First-principles data

Compound	Space group	Case	Functional	Remark	Result	expt.
AgAuCdSiS4	I-4	-	HISS	-	cell volume per atom 22.0 Å^3/atom	-
CrCo2	P6_3/mmc	-	SevenNet-l3i5 (machine-learned potential)	-	elastic tensor component C44 55.47 GPa; Hill-averaged Poisson ratio 0.385; aggregate compressional wave velocity VP 5.645 km s⁻¹; isotropic aggregate VS 2.441 km s⁻¹; Debye characteristic temperature from elastic data 368.7 K	-
Ga3BP4	P-4m2	-	GFN1-xTB (tight binding)	-	Hill-averaged shear modulus GH 43.11 GPa; VRH Young's modulus 110.5 GPa; elastic tensor component C11 144.4 GPa; elastic tensor component C12 42.43 GPa; elastic tensor component C13 61.76 GPa; elastic tensor component C33 139.2 GPa	-
GaAl2BN4	I-4	-	AM05	-	harmonic mean of the directional hole effective masses 0.622 m0	-
ZrZnAl2	P4/mmm	-	OFR2	-	heat of formation -0.50 eV atom⁻¹	-
SrCaBr2	R-3m	under uniaxial strain of -3% in the [1-100] direction	DFT-r2SCAN	-	cell volume per atom 39.8 Å^3/atom	-
YBiO2S	P3m1	-	LC-ωPBE	-	calculated bandgap 7.83 eV	-
LaRu2Ge2	I4/mmm	-	DFT-HSE06	-	softest optical mode frequency at q = 0 (negative if unstable) 105.2 cm^-1	-
Cs2NaIrCl6	Fm-3m	under uniaxial strain of -0.8% in the [110] direction	DFT-r2SCAN	without LO-TO splitting	maximum zone-center phonon frequency (no LO-TO splitting) 328 cm^-1	-
Mg4IrPtAl2	P-6m2	-	SCAN+rVV10	-	D(E) averaged from about 0.2 eV below to about 0.2 eV above EF 0.415 states/eV per atom	-
Ca2NF	I41/amd	-	MS0	-	cell volume per atom 15.7 Å^3/atom	-
LaBr2	R3m	under biaxial strain of +2.4% in the (0001) plane	rVV10	without LO-TO splitting	maximum zone-center phonon frequency (no LO-TO splitting) 167 cm^-1	-
BiSeBr	P6_3mc	(0001) plane strained biaxially by +2.25%, remaining dimensions unchanged	RS-DDH+SOC	-	calculated bandgap 1.25 eV	unstrained BiSeBr (Pnma): optical gap = 1.54 eV (light polarised E perpendicular to c)
NiRh2Al3	P-3m1	-	rSCAN	doubtful: it includes the strain energy of another functional's geometry	heat of formation -0.92 eV atom⁻¹	-
α-NaAlO2	R-3m	-	DFT-r2SCAN	-	onset energy of strong light absorption (abs. coeff. 10/μm) 6.569 eV; optical reflectivity at a wavelength of 589 nm 6.172 %; n(589 nm) 1.661; k at 589 nm 0.000; n(193 nm) 1.919; k at 193 nm 0.133	NaAlO2 (Pna21): refractive index = 1.566 (at 589 nm)
As4SeS3Cl4	Cm	-	rVV10	-	heat of formation -0.51 eV atom⁻¹	-